1. trigonal ordered Ga0.875Al0.125P (P3m1, trigonal), neutral antisite aluminum on the phosphorus sublattice (site 1 of 8), 48 atoms per supercell: DFT-PBEsol mean radial shift ⟨Δr⟩ of the defect's first neighbours (negative if inward) 0.102 angstrom, maximum host-atom displacement Δr_max 0.144 angstrom
2. AuCu3-type YSn3 (Pm-3m, cubic), neutral antisite yttrium on the tin sublattice, 32 atoms per supercell: DFT-r2SCAN mean radial shift ⟨Δr⟩ of the defect's first neighbours (negative if inward) 0.016 angstrom, maximum host-atom displacement Δr_max 0.246 angstrom